Simulation summary

Au6GeBi2 (P-3m1) by GGA-PBEsol -> bulk modulus B$_0$ 119 GPa
hexagonal-diamond germanium, Be$_{\mathrm{Ge}}$ defect, Be doping level: 6.25% by r²SCAN -> reflectivity at 589 nm 35.56 %, refractive index n (λ = 589 nm) 3.813, extinction coefficient k at 589 nm 0.708, refractive index n (λ = 193 nm) 0.994, extinction coefficient k at 193 nm 2.664
La$_3$Y$_2$Au$_3$ (Immm) by GGA-PBEsol -> Debye temperature derived from elastic moduli 166.8 K
B20 RuGe (P213), Cr substituting for Ru, 1 in 16 by TASK (remark: doubtful: the moment doesn't fit the electron count, so bands are partly filled on this k-mesh) -> net μ$_{spin}$ per cell 3.403 Bohr magnetons, largest local magnetic moment (spin contribution) 3.535 Bohr magnetons